DFT results

Formula, System, Theory, Remark, Thermochemical onset at 0 K [eV]
gas-phase dissociative electron attachment e⁻ + AlMe2(vinyl) → AlMe(vinyl)⁻ + CH3, -, r2SCAN-D4//ωB97X-D3(BJ), not checked against measurements, 2.43
reaction TaHF3(g) + e⁻ → TaF3⁺(g) + H⁻(g) + e⁻, -, r2SCAN-D4//ωB97X-D3(BJ), not checked against measurements, 10.06
gas-phase ion-pair formation e⁻ + SiH(OEt) → SiH⁻ + OEt⁺ (rearranged) + e⁻, -, r2SCAN-D4//ωB97X-D3(BJ), not checked against measurements, 9.37
gas-phase electron-impact dissociative ionization e + IrI(CO) → Ir(CO)⁺ + I + 2e, -, ωB97M-V//ωB97X-D3(BJ), not checked against measurements; a ground state's spin is unsure, 10.74
the gas-phase dissociative electron attachment e⁻ + OMCTS → C8H23O4Si4 (SMILES [CH2][Si]1(C)O[Si](C)(C)O[Si](C)(C)O[Si](C)(C)O1) + H⁻, parent molecule: octamethylcyclotetrasiloxane, PBE0-D3(BJ)//ωB97X-D3(BJ), not checked against measurements, 3.62
the gas-phase dissociative ionization e⁻ + HfMeF2 → HfMeF⁺ + F + 2 e⁻, -, ωB97M-V//ωB97X-D3(BJ), not checked against measurements, 13.74
gas-phase dissociative electron attachment e⁻ + GeCl3(StBu) → GeCl2(StBu) + Cl⁻, -, ωB97M-V//ωB97X-D3(BJ), not checked against measurements, 0.20
the gas-phase dissociative electron attachment e⁻ + ZrCl2I → ZrClI⁻ + Cl, -, B2GP-PLYP-D3(BJ)//ωB97X-D3(BJ), not checked against measurements; a ground state's spin is unsure, 3.73
the gas-phase dissociative electron attachment e⁻ + InH3(CO) → InH2(CO) + H⁻, -, PBE0-D3(BJ)//ωB97X-D3(BJ), not checked against measurements, 2.34
gas-phase ion-pair formation e⁻ + SnMe2(OH) → SnMe(OH)⁺ + CH3⁻ + e⁻, -, PBE0-D3(BJ)//ωB97X-D3(BJ), not checked against measurements, 9.49
dissociative electron attachment to gas-phase SO2Cl2 yielding SO2Cl⁻ + Cl, -, r2SCAN-D4//ωB97X-D3(BJ), not checked against measurements, -1.44
gas-phase electron-impact dissociative ionization Ag(C2H4) + e⁻ → C2H4⁺ + Ag + 2e⁻, -, B2GP-PLYP-D3(BJ)//ωB97X-D3(BJ), not checked against measurements, 10.40
reaction LaCl2(NCO)(g) + e⁻ → LaCl2⁺(g) + NCO⁻(g) + e⁻, -, PBE0-D3(BJ)//ωB97X-D3(BJ), not checked against measurements, 7.68
the gas-phase ion-pair formation e⁻ + GaF3(SMe2) → GaF2(SMe2)⁺ + F⁻ + e⁻, -, B2GP-PLYP-D3(BJ)//ωB97X-D3(BJ), not checked against measurements, 9.00
gas-phase reaction e + WHF2 → WF2 + H⁺ + 2e, -, B2GP-PLYP-D3(BJ)//ωB97X-D3(BJ), not checked against measurements; a ground state's spin is unsure, 16.01
electron attachment to an isolated MoO2(NH2) molecule with dissociation into neutral MoO2 and the NH2⁻ anion, -, CCSD(T)//ωB97X-D3(BJ), not checked against measurements; some of this molecule's thresholds have a large triples correction, 3.54